First-principles data

InGeSe3 (space group P-31m, #162) by r²SCAN and r²SCAN+rVV10 → ε_∞ 8.20, vibrational part of the static dielectric constant 5.56, refractive index 2.86, Δn 0.617, reflectance R (hν < E_g) 0.233, electronic polarisability 21.6 Å³ per formula unit
CaHf(SO4)3 (space group R3c, #161) by HSE06 → ε_∞ 2.34, refractive index 1.53, Δn 0.004, reflectance R (hν < E_g) 0.044, electronic polarisability 20.0 Å³ per formula unit
BiCdO2Cl (space group P21/m, #11) by r²SCAN and r²SCAN+rVV10 → ε_∞ 4.46, vibrational part of the static dielectric constant 10.3, refractive index 2.11, Δn 0.117, reflectance R (hν < E_g) 0.128, electronic polarisability 11.8 Å³ per formula unit
CaIn2TiO6 (space group R3, #146) by HSE06 → ε_∞ 4.23, refractive index 2.06, Δn 0.070, reflectance R (hν < E_g) 0.119, electronic polarisability 15.4 Å³ per formula unit
RuC4O4 (space group Ibam, #72) by r²SCAN and r²SCAN+rVV10 → ε_∞ 3.57, vibrational part of the static dielectric constant 2.87, refractive index 1.89, Δn 0.406, reflectance R (hν < E_g) 0.095, electronic polarisability 14.9 Å³ per formula unit
SrIn2O4 (space group Fd-3m, #227) by HSE06 → ε_∞ 3.58, refractive index 1.89, Δn 0.000, reflectance R (hν < E_g) 0.095, electronic polarisability 11.7 Å³ per formula unit
BaSrAg2Se2F2 (space group P4mm) by r²SCAN → ε_∞ 5.11, vibrational part of the static dielectric constant 9.49, refractive index 2.26, Δn 0.269, reflectance R (hν < E_g) 0.149, electronic polarisability 23.5 Å³ per formula unit
Ge5Si11 (space group P1) by r²SCAN → ε_∞ 12.6, vibrational part of the static dielectric constant 0.02, refractive index 3.55, Δn 0.007, reflectance R (hν < E_g) 0.314, electronic polarisability 63.4 Å³ per formula unit
NdBr3 (space group Cmcm, #63) by HSE06 → ε_∞ 4.07, refractive index 2.02, Δn 0.195, reflectance R (hν < E_g) 0.114, electronic polarisability 14.4 Å³ per formula unit
KTeOF3 (space group P42/n, #86) by r²SCAN → ε_∞ 2.53, vibrational part of the static dielectric constant 6.21, refractive index 1.59, Δn 0.028, reflectance R (hν < E_g) 0.052, electronic polarisability 8.07 Å³ per formula unit
low-temperature GeS2 (space group Fdd2, #43) by HSE06 → ε_∞ 4.63, refractive index 2.15, Δn 0.186, reflectance R (hν < E_g) 0.134, electronic polarisability 9.94 Å³ per formula unit; vs measured: refractive index = 2.25 (orthorhombic, single crystal, least principal value, yellow light)
CoSbS (space group P213, #198) by r²SCAN → ε_∞ 20.7, vibrational part of the static dielectric constant 5.97, refractive index 4.55, Δn 0.000, reflectance R (hν < E_g) 0.409, electronic polarisability 10.3 Å³ per formula unit
ZnMoO4 (space group P21/c) by r²SCAN → ε_∞ 3.69, vibrational part of the static dielectric constant 5.12, refractive index 1.92, Δn 0.046, reflectance R (hν < E_g) 0.099, electronic polarisability 9.44 Å³ per formula unit
effenbergerite (BaCuSi4O10) by r²SCAN and HSE06 → ε_∞ 2.57, vibrational part of the static dielectric constant 3.81, refractive index 1.60, Δn 0.041, reflectance R (hν < E_g) 0.054, electronic polarisability 18.5 Å³ per formula unit; vs measured: refractive index = 1.593 (effenbergerite, at 589 nm, along c)
TlCuHfS3 (space group Cmcm) by HSE06 → ε_∞ 7.86, refractive index 2.80, Δn 0.291, reflectance R (hν < E_g) 0.225, electronic polarisability 21.4 Å³ per formula unit
CsRe(H3PO4)(HPO4)2 (space group P-1, #2) by HSE06 → ε_∞ 2.50, refractive index 1.58, Δn 0.038, reflectance R (hν < E_g) 0.051, electronic polarisability 22.3 Å³ per formula unit